Computed values

DFT-r2SCAN predicts that Sc₂TiSiO₇ (010) (space group Cm) (8.7 Å thick film) has an electron affinity χ of 2.24 eV.
r2SCAN+D4 predicts that Bi₂Sb₂STe₅ (space group Pm) has a calculated bandgap energy of 0.42 eV.